crystal & symmetry & method & result \\
\hline
monoclinic Sr$_2$YbMoO$_6$ & No. 14 & HSE06 hybrid DFT & high-frequency dielectric constant ε$_∞$ 4.56; n 2.14; double refraction 0.036; normal-incidence reflectance below the band gap 0.131; optical polarizability 17.7 Å³ per formula unit \\
cubic BaAg$_4$Cu$_3$F$_{12}$ & No. 204 & HSE06 hybrid DFT & high-frequency dielectric constant ε$_∞$ 2.63; n 1.62; double refraction 0.000; normal-incidence reflectance below the band gap 0.056; optical polarizability 25.1 Å³ per formula unit \\
Mg2CdSeS2 & Cmc21 & r²SCAN and r²SCAN+rVV10 & high-frequency dielectric constant ε$_∞$ 4.46; ionic dielectric constant 2.83; n 2.11; double refraction 0.028; normal-incidence reflectance below the band gap 0.128; optical polarizability 18.7 Å³ per formula unit \\
monoclinic CaTiW(PO$_4$)$_3$ & No. 9 & r²SCAN+U and HSE06 & high-frequency dielectric constant ε$_∞$ 3.02; ionic dielectric constant 5.06; n 1.74; double refraction 0.054; normal-incidence reflectance below the band gap 0.073; optical polarizability 23.1 Å³ per formula unit \\
monoclinic Ca$_4$MnFe$_3$O$_{10}$ & No. 14 & r²SCAN+U and HSE06 & high-frequency dielectric constant ε$_∞$ 4.34; ionic dielectric constant 11.3; n 2.08; double refraction 0.063; normal-incidence reflectance below the band gap 0.123; optical polarizability 28.0 Å³ per formula unit \\
cubic Ba$_2$PdZrO$_6$ & No. 225 & HSE06 hybrid DFT & high-frequency dielectric constant ε$_∞$ 5.73; n 2.39; double refraction 0.000; normal-incidence reflectance below the band gap 0.169; optical polarizability 20.1 Å³ per formula unit \\
rhombohedral K$_7$Ta(SO$_4$)$_6$ & No. 148 & r2SCAN meta-GGA & high-frequency dielectric constant ε$_∞$ 2.33; ionic dielectric constant 4.68; n 1.53; double refraction 0.013; normal-incidence reflectance below the band gap 0.044; optical polarizability 45.6 Å³ per formula unit \\
orthorhombic SrSnO3 & Pnma & r2SCAN meta-GGA & high-frequency dielectric constant ε$_∞$ 3.99; ionic dielectric constant 11.9; n 2.00; double refraction 0.008; normal-incidence reflectance below the band gap 0.111; optical polarizability 7.89 Å³ per formula unit \\